Calculated properties

orthorhombic HfSiO4 (Ima2), at a pressure of 3 GPa / revTPSS / calculated min. direct gap 4.798 eV